DFT results

We ran SG4 on Lu3AlTe6 in R-3 and found that its mean atomic volume is 29.3 Å³/atom.
We ran DFT-HSE06 on Sc3Al2Ga2N7 in R3m and found that its mean atomic volume is 9.9 Å³/atom.
We ran DFT-PBEsol on Mg4SSe2Te in Fmm2 and found that its mean atomic volume is 26.8 Å³/atom.
When TaTi2S2Se4 in P3m1 is calculated with rev-vdW-DF2, the mean atomic volume is 21.5 Å³/atom.